Computed values

## SrCaO₂ in P4/mmm, #123
r2SCAN results
ε_elec from r2SCAN: 3.53

## Be₈BAsSe₂S₆ in P3m1, #156
r2SCAN results
ε_elec from r2SCAN: 5.58

## GeSi₃ in I-42d, #122
r2SCAN results
ε_elec from r2SCAN: 12.33

## MoTe3O9 in P31c
r2SCAN results
ε_elec from r2SCAN: 5.55

## Hg₂Zn₃S₅ in C2, #5
r2SCAN results
ε_elec from r2SCAN: 6.61

## LuHO in Pnma
r2SCAN results
ε_elec from r2SCAN: 4.62

## NaSbP₂S₆ in P2₁, #4
r2SCAN results
ε_elec from r2SCAN: 5.45

## scheelite LiYF₄
r2SCAN results
ε_elec from r2SCAN: 2.24

## Cd₈Te₇Se in F-43m, #216
r2SCAN results
ε_elec from r2SCAN: 7.42

## CaAs2O6 in P63/mcm
r2SCAN results
ε_elec from r2SCAN: 3.34

## double perovskite Sr₂AlTaO₆
r2SCAN results
ε_elec from r2SCAN: 4.02

## ZrSn₂O₆ in Cmmm, #65
r2SCAN results
ε_elec from r2SCAN: 4.30